Simulation summary

[rVV10] C4H4N6Te5 (P21/c, no. 14): volume = 18.5 Å3/atom
[r²SCAN+D4] Xe (P63/mmc): ΔE vs. FCC = 0.00 meV per atom